Computed values

crystal & case & method & frequency of the lowest Γ-point optical mode (negative values denote imaginary frequencies) [1/cm] \\
\hline
ZrSeTe & 2D slab, constrained to the MoSeTe lattice & PET-OMAD-S (machine-learned potential) & 56.44 \\